Crystal & Space group & Case & Functional & Remark & Result & measured \\
\hline
Sn$_4$Co & Ccce & - & DFT-r2SCAN & - & E$_f$ 0.07 eV/atom & - \\
CuNi$_4$Co & P4/mmm & - & EAM (force field) & - & Voigt–Reuss–Hill shear modulus 78.88 GPa; Young's modulus (Voigt–Reuss–Hill average) 204.8 GPa; C11 299.5 GPa; C12 69.06 GPa; C13 139.2 GPa; C33 226.0 GPa & - \\
W$_2$Ca$_2$N$_5$ & C2/m & (001)-oriented surface, 22.8 Å slab & vdW-DF3-opt2 & doubtful: it includes the strain energy of another functional's geometry & surface energy 0.88 J/m² & - \\
Sc2HfIn & P4/mmm & Zr substituting for Sc, 1 in 16 & GAM & doubtful: it includes the strain energy of another functional's geometry & substitutional energy 0.16 eV & - \\
Pd$_4$Nb & I4/m & (100)-oriented surface, 6.2 Å slab & WC & doubtful: it includes the strain energy of another functional's geometry & surface energy 2.46 J/m² & - \\
AlNi$_2$Hf$_2$Sb & I$\bar{4}$2d & - & DFT-r2SCAN & doubtful & direction-averaged hole mass m$_h$ (harmonic mean) 0.874 mₑ & - \\
ZnNaKO$_2$ & C2/c & (001)-oriented surface, 4.4 Å slab & DFT-HSE06 & - & surface energy 0.46 J/m² & - \\
CrNa$_2$KO$_4$ & I$\bar{4}$2m & (100)-oriented surface, 14.4 Å slab & r2SCAN+rVV10 & - & electron affinity χ 3.75 eV & - \\
Cu$_2$Au$_5$ & C2/c & (001)-oriented surface, 10.9 Å slab & DFT-r2SCAN & doubtful: the cells may differ in a second way, such as a distortion that only some of them made, so their differences needn't come from the stated change & D(E) averaged from about 0.2 eV below to about 0.2 eV above E$_F$ 0.265 states/eV per atom & - \\
NiO & R-3m & Nb substituting for Ni, 1 in 26 & DFT-r2SCAN & doubtful: the cell isn't fully relaxed & total spin magnetic moment of the cell 0.275 μB; highest spin moment of any atom 1.592 μB & - \\
hexagonal GeSb$_4$Te$_7$ & P$\bar{3}$m1 & B incorporated on the Sb sublattice (B$_{Sb}$) (site 2 of 2), 1-in-12 replacement & r2SCANh & - & calculated maximum gap around the Fermi energy 0.575 eV; calculated gap between the highest occupied and lowest unoccupied levels 0.575 eV & GeSb4Te7 (amorphous): optical gap 0.5 eV (film, optical transmission) \\
AgZnGaS3 & P1 & - & DFT-HSE06 & - & calculated energy band gap 1.96 eV & - \\
Ga$_2$Y$_2$Se & R$\bar{3}$m & - & DFT-r2SCAN & - & calculated energy band gap 0.00 eV & - \\
Hf$_3$Sc$_2$YN$_6$ & C2/m & - & DFT-PBEsol & - & D(E) averaged from about 0.4 eV below to about 0.4 eV above E$_F$ 0.234 states/eV per atom; Voigt–Reuss–Hill shear modulus 173.9 GPa; Young's modulus (Voigt–Reuss–Hill average) 419.0 GPa; isotropic Poisson ratio (VRH) 0.204; longitudinal sound velocity v$_l$ (polycrystalline) 7.054 km s⁻¹; polycrystalline shear wave velocity 4.300 km s⁻¹ & - \\
In3Ga2Al2As7 & I-4m2 & neutral Al vacancy, 28-atom cell & TASK & - & calculated maximum gap around the Fermi energy 0.861 eV; calculated gap between the highest occupied and lowest unoccupied levels 0.000 eV & - \\
yuanjiangite (SnAu) & - & - & revTPSS & - & D(E) averaged from about 0.4 eV below to about 0.4 eV above E$_F$ 0.345 states/eV per atom & - \\